DFT results

amorphous In-Ga-Zn oxide (In:Ga:Zn = 10:1:1), O atom (neighbours In at 2.15 Å (which has 3 O), In at 2.17 Å (5 O), In at 2.19 Å (5 O), In at 2.37 Å (6 O); 2.45 Å from the defect) at an O vacancy (charge 0; the missing O was bonded to 3 In; nearest metals In at 1.5 Å, In at 1.9 Å, In at 2.6 Å, In at 3.0 Å and In at 3.5 Å) by r²SCAN (remark: not checked against measurements; a learned potential made the glass; with the core hole its sign may differ) → O 1s binding energy shift without final-state effects, relative to the O average in the defect-free film 0.40 eV, change in the atom's initial-state O 1s binding energy on introducing the defect 0.41 eV
amorphous phase of In-Ga-Zn-O with 5:1:3 cation stoichiometry, O atom (bonded to 1 Ga and 3 Zn; 3.39 Å from the defect) at an O vacancy (charge +2; the missing O was bonded to 1 Ga and 2 Zn; nearest metals Zn at 2.4 Å, Zn at 2.5 Å, Ga at 2.7 Å, In at 2.9 Å and Ga at 3.4 Å) by r²SCAN (remark: not checked against measurements; a learned potential made the glass; without the cell's charged background, about 0.2 eV higher per unit of positive charge; with the core hole its sign may differ) → O 1s binding energy shift without final-state effects, relative to the O average in the defect-free film 0.80 eV, change in the atom's initial-state O 1s binding energy on introducing the defect 0.23 eV
amorphous phase of In-Ga-Zn-O with 1:1:2 cation stoichiometry, O atom (bonded to 3 In and 1 Zn; to 2 In and 1 Zn without the defect; 3.44 Å from the defect) at interstitial H (charge +1; as a hydroxyl; nearest metals Zn at 2.6 Å, In at 2.6 Å, In at 2.8 Å, Zn at 2.8 Å and Ga at 3.0 Å) by r²SCAN (remark: not checked against measurements; a learned potential made the glass; without the cell's charged background, about 0.2 eV higher per unit of positive charge; with the core hole its sign may differ) → O 1s binding energy shift without final-state effects, relative to the O average in the defect-free film -0.14 eV, change in the atom's initial-state O 1s binding energy on introducing the defect 0.15 eV
low-density a-InGaZnO4 (ρ = 5.24 g/cm³), O atom (of a hydroxyl; neighbours Ga at 1.89 Å (which has 4 O), Zn at 2.02 Å (4 O); H at 0.973 Å; 0.97 Å from the defect) at interstitial H (charge +1; as a hydroxyl; nearest metals Ga at 2.4 Å, Zn at 2.5 Å, Ga at 2.7 Å, Ga at 3.4 Å and Zn at 3.5 Å) by r²SCAN (remark: not checked against measurements; a learned potential made the glass; without the cell's charged background, about 0.2 eV higher per unit of positive charge; with the core hole its sign may differ) → O 1s binding energy shift without final-state effects, relative to the O average in the defect-free film 0.44 eV, change in the atom's initial-state O 1s binding energy on introducing the defect 0.73 eV